According to LDA on r2SCAN+rVV10 geometries, a slab model of the orthorhombic Pca21 Hf₀.₅Zr₀.₅O₂ (111) surface (free-standing, 6 cation layers) (polar axis c, Hf and Zr in alternate planes, with 1 × (OH⁻ added on the positive face and H⁺ added on the negative face), doped with 1 Sr for Hf and 1 O vacancy per 45 Å² cell, dopants in the outermost cation layer at the polarization's negative face) (remark: not checked against measurements; includes a lasting rearrangement of the host) has a solution energy (taking up rock-salt SrO and giving off monoclinic HfO2) of -1.469 eV per Sr.